Simulation summary

At the r²SCAN level, Sc3Ni2Ga9 intermetallic (Immm) shows a field gradient Vzz (Ni) of 0.31 ×10²¹ V/m², a field gradient's asymmetry (Ni) of 0.30, a quadrupole coupling size (Ni) of 1.22 MHz and a highest NQR line (Ni) of 0.619 MHz.

According to r²SCAN, BaLaAgO3 (barium lanthanum silver oxide) (P21/m) has a field gradient Vzz (La) of 16.1 ×10²¹ V/m², a field gradient's asymmetry (La) of 0.25, a quadrupole coupling size (La) of 80.3 MHz and a highest NQR line (La) of 17.1 MHz.

According to r²SCAN, SrIrAs2 (strontium iridium arsenide) (R-3m) has a field gradient Vzz (Sr) of 1.64 ×10²¹ V/m², a field gradient's asymmetry (Sr) of 0.00, a quadrupole coupling size (Sr) of 12.1 MHz, a highest NQR line (Sr) of 2.01 MHz, a field gradient Vzz (As) of 3.47 ×10²¹ V/m² and a field gradient's asymmetry (As) of 0.00.

According to r²SCAN+U, LiCdNp2O8 (lithium cadmium neptunium oxide) (Cmm2) has a field gradient Vzz (Li) of -0.077 ×10²¹ V/m², a field gradient's asymmetry (Li) of 0.20, a quadrupole coupling size (Li) of 0.075 MHz, a highest NQR line (Li) of 0.038 MHz, a field gradient Vzz (Cd) of -8.83 ×10²¹ V/m² and a field gradient's asymmetry (Cd) of 0.51.

According to r²SCAN, La2Au2Zn15 (R-3m) has a field gradient Vzz (La) of -2.94 ×10²¹ V/m², a field gradient's asymmetry (La) of 0.00, a quadrupole coupling size (La) of 14.6 MHz and a highest NQR line (La) of 3.14 MHz.

At the r²SCAN level, CaHf2N3 (Immm) shows a field gradient Vzz (Ca) of -1.32 ×10²¹ V/m², a field gradient's asymmetry (Ca) of 0.76, a quadrupole coupling size (Ca) of 1.30 MHz, a highest NQR line (Ca) of 0.261 MHz, a field gradient Vzz (Hf) of 17.5 ×10²¹ V/m² and a field gradient's asymmetry (Hf) of 0.38.

According to r²SCAN, Rh2CrAl intermetallic (P4/mmm) has a field gradient Vzz (Al) of 0.62 ×10²¹ V/m², a field gradient's asymmetry (Al) of 0.00, a quadrupole coupling size (Al) of 2.19 MHz and a highest NQR line (Al) of 0.656 MHz.

According to r²SCAN, Sc2Ag2GeO6 (C2/m) has a field gradient Vzz (Ag) of -19.1 ×10²¹ V/m², a field gradient's asymmetry (Ag) of 0.07, a field gradient Vzz (Sc) of 4.63 ×10²¹ V/m², a field gradient's asymmetry (Sc) of 0.29, a quadrupole coupling size (Sc) of 24.6 MHz and a highest NQR line (Sc) of 5.23 MHz.

At the r²SCAN level, Sc3HfZr intermetallic (C2/m) shows a field gradient Vzz (Hf) of 5.82 ×10²¹ V/m², a field gradient's asymmetry (Hf) of 0.94, a quadrupole coupling size (Hf) of 475 MHz, a highest NQR line (Hf) of 92.1 MHz, a field gradient Vzz (Zr) of 6.25 ×10²¹ V/m² and a field gradient's asymmetry (Zr) of 0.58.

At the r²SCAN level, CaIr2As2 (calcium iridium arsenide) (P3221) shows a field gradient Vzz (Ca) of -1.54 ×10²¹ V/m², a field gradient's asymmetry (Ca) of 0.26, a quadrupole coupling size (Ca) of 1.52 MHz, a highest NQR line (Ca) of 0.323 MHz, a field gradient Vzz (As) of -8.29 ×10²¹ V/m² and a field gradient's asymmetry (As) of 0.36.

According to r²SCAN+rVV10, Ba2RhN (barium rhodium nitride) (I-42d) has a field gradient Vzz (Ba) of -25.5 ×10²¹ V/m², a field gradient's asymmetry (Ba) of 0.04, a quadrupole coupling size (Ba) of 146 MHz, a highest NQR line (Ba) of 72.9 MHz, a field gradient Vzz (Rh) of -17.9 ×10²¹ V/m² and a field gradient's asymmetry (Rh) of 0.00.

According to r²SCAN, Ti5Sb3Se (P63/mcm) has a field gradient Vzz (Sb) of 16.1 ×10²¹ V/m², a field gradient's asymmetry (Sb) of 0.07, a quadrupole coupling size (Sb) of 212 MHz, a highest NQR line (Sb) of 63.4 MHz, a field gradient Vzz (Se) of -3.56 ×10²¹ V/m² and a field gradient's asymmetry (Se) of 0.00.

At the r²SCAN level, ScTiBe2Si2 (scandium titanium beryllium silicide) (P-3m1) shows a field gradient Vzz (Si) of 1.19 ×10²¹ V/m² and a field gradient's asymmetry (Si) of 0.00.

At the r²SCAN level, Sc2Nb3Ge4 (P21/c) shows a field gradient Vzz (Sc) of 1.16 ×10²¹ V/m², a field gradient's asymmetry (Sc) of 0.79, a quadrupole coupling size (Sc) of 6.17 MHz and a highest NQR line (Sc) of 1.24 MHz.

According to r²SCAN, TaCoIr intermetallic (P63/mmc) has a field gradient Vzz (Ta) of 15.0 ×10²¹ V/m², a field gradient's asymmetry (Ta) of 0.00, a quadrupole coupling size (Ta) of 1148 MHz, a highest NQR line (Ta) of 246 MHz, a field gradient Vzz (Co) of 7.20 ×10²¹ V/m² and a field gradient's asymmetry (Co) of 0.00.

According to r²SCAN, Zr2NbFe5B2 (zirconium niobium iron boride) (P4/mbm) has a field gradient Vzz (Zr) of 7.62 ×10²¹ V/m², a field gradient's asymmetry (Zr) of 0.33, a quadrupole coupling size (Zr) of 32.4 MHz, a highest NQR line (Zr) of 9.54 MHz, a field gradient Vzz (Nb) of -0.72 ×10²¹ V/m² and a field gradient's asymmetry (Nb) of 0.00.

According to r²SCAN+rVV10, Cd3TeS2 (Fdd2) has a field gradient Vzz (Te) of -3.74 ×10²¹ V/m² and a field gradient's asymmetry (Te) of 0.29.

According to r²SCAN, CuAu6Zn2 intermetallic (P42/mnm) has a field gradient Vzz (Cu) of 1.22 ×10²¹ V/m², a field gradient's asymmetry (Cu) of 0.87, a quadrupole coupling size (Cu) of 6.48 MHz, a highest NQR line (Cu) of 3.63 MHz, a field gradient Vzz (Zn) of 0.85 ×10²¹ V/m² and a field gradient's asymmetry (Zn) of 0.38.

At the r²SCAN level, Zr3Al2N (P4132) shows a field gradient Vzz (Zr) of -9.16 ×10²¹ V/m², a field gradient's asymmetry (Zr) of 0.88, a quadrupole coupling size (Zr) of 39.0 MHz, a highest NQR line (Zr) of 10.5 MHz, a field gradient Vzz (Al) of -1.75 ×10²¹ V/m² and a field gradient's asymmetry (Al) of 0.00.

At the r²SCAN level, Ru5Mg2GeSi2 (P4/mbm) shows a field gradient Vzz (Mg) of 0.98 ×10²¹ V/m², a field gradient's asymmetry (Mg) of 0.87, a quadrupole coupling size (Mg) of 4.72 MHz, a highest NQR line (Mg) of 1.28 MHz, a field gradient Vzz (Ge) of 6.97 ×10²¹ V/m² and a field gradient's asymmetry (Ge) of 0.00.

According to r²SCAN, Nb5VIr2 (P-4m2) has a field gradient Vzz (V) of -0.85 ×10²¹ V/m², a field gradient's asymmetry (V) of 0.00, a quadrupole coupling size (V) of 1.07 MHz and a highest NQR line (V) of 0.230 MHz.

According to r²SCAN, In3B2F8 (R-3m) has a field gradient Vzz (B) of 0.00 ×10²¹ V/m².

According to r²SCAN+rVV10, C26H18Cl2N2Pd (P-1) has a field gradient Vzz (N) of 2.96 ×10²¹ V/m², a field gradient's asymmetry (N) of 0.99, a quadrupole coupling size (N) of 1.46 MHz, a highest NQR line (N) of 1.46 MHz, a field gradient Vzz (Cl) of 19.2 ×10²¹ V/m² and a field gradient's asymmetry (Cl) of 0.15.

According to r²SCAN+rVV10, thallium cadmium triiodide (TlCdI3) (Pnma) has a field gradient Vzz (Tl) of -1.19 ×10²¹ V/m², a field gradient's asymmetry (Tl) of 0.09, a field gradient Vzz (Cd) of -2.62 ×10²¹ V/m² and a field gradient's asymmetry (Cd) of 0.63.

At the r²SCAN+rVV10 level, Sc4SnBiTe2 (P2/m) shows a field gradient Vzz (Sn) of -0.54 ×10²¹ V/m², a field gradient's asymmetry (Sn) of 0.47, a field gradient Vzz (Bi) of 0.94 ×10²¹ V/m², a field gradient's asymmetry (Bi) of 0.74, a quadrupole coupling size (Bi) of 9.57 MHz and a highest NQR line (Bi) of 1.52 MHz.

According to r²SCAN, Zr5Ag intermetallic (P4/mmm) has a field gradient Vzz (Ag) of -5.57 ×10²¹ V/m² and a field gradient's asymmetry (Ag) of 0.00.

At the r²SCAN+rVV10 level, Al2AmBr8 (aluminum americium bromide) (P2/c) shows a field gradient Vzz (Al) of -0.49 ×10²¹ V/m², a field gradient's asymmetry (Al) of 0.15, a quadrupole coupling size (Al) of 1.74 MHz and a highest NQR line (Al) of 0.518 MHz.

At the r²SCAN level, CaMnOS (P63mc) shows a field gradient Vzz (Ca) of 4.03 ×10²¹ V/m², a field gradient's asymmetry (Ca) of 0.01, a quadrupole coupling size (Ca) of 3.97 MHz, a highest NQR line (Ca) of 0.851 MHz, a field gradient Vzz (Mn) of -6.97 ×10²¹ V/m² and a field gradient's asymmetry (Mn) of 0.12.

According to r²SCAN, La2GaSi2 (Immm) has a field gradient Vzz (La) of 8.99 ×10²¹ V/m², a field gradient's asymmetry (La) of 0.43, a quadrupole coupling size (La) of 44.8 MHz, a highest NQR line (La) of 9.41 MHz, a field gradient Vzz (Ga) of -8.42 ×10²¹ V/m² and a field gradient's asymmetry (Ga) of 0.02.

At the r²SCAN+U+rVV10 level, Ni5(TeO3)4Cl2 (C2/c) shows a field gradient Vzz (Cl) of -6.38 ×10²¹ V/m², a field gradient's asymmetry (Cl) of 0.84, a quadrupole coupling size (Cl) of 12.6 MHz and a highest NQR line (Cl) of 7.00 MHz.

According to r²SCAN, Mg3PdAu4 intermetallic (P4/mmm) has a field gradient Vzz (Pd) of -2.79 ×10²¹ V/m², a field gradient's asymmetry (Pd) of 0.00, a quadrupole coupling size (Pd) of 44.6 MHz and a highest NQR line (Pd) of 13.4 MHz.

At the r²SCAN level, Zr4MoIn3 (P4/mmm) shows a field gradient Vzz (Mo) of 12.3 ×10²¹ V/m², a field gradient's asymmetry (Mo) of 0.00, a quadrupole coupling size (Mo) of 6.54 MHz and a highest NQR line (Mo) of 1.96 MHz.